[HSE06] monoclinic AuSrBaO2I (C2/m) (remark: doubtful: it includes the strain energy of another functional's geometry): energy of mixing from Ba2AuO2I and Sr2AuO2I in the R-3m structure = 5.665 meV/atom